formula; symmetry; system; functional; remark; pair binding energy (negative = bound) [eV]
orthorhombic Ge3Ga2Si31; Fmm2; pair in the middle configuration; r2SCAN; doubtful; 0.014
monoclinic Ni4Ti7La; Cm; near configuration; HISS; doubtful: it includes the strain energy of another functional's geometry; -2.235